{"compound": "Ba3Al2Ge2", "space_group": "Immm", "method": "r²SCAN", "energy of formation [eV per atom]": -0.59}
{"compound": "Cs2BiCuBr6", "space_group": "#225", "method": "HSE", "computed band gap [eV]": 1.65}
{"compound": "Sc3PbN", "space_group": "#221", "method": "GGA-PBEsol", "coherence length without defects [nm]": 435, "product of λ and the phonons' mean square energy [meV²]": 371, "spread of the superconducting gap over the Fermi surface [%]": 106, "London penetration depth without defects [nm]": 68, "logarithmic mean energy of the phonons that couple [meV]": 23.2}
{"compound": "Ba3PBr3", "space_group": "#221", "system": "temperature: 300", "method": "PET-OMAD, anharmonic (SCPH), static frequency at 300 K (on a structure that the potential relaxed and DFT didn't)", "static frequency of the lowest optical mode at Γ at 300 K by SCPH in a learned potential [cm⁻¹]": 28}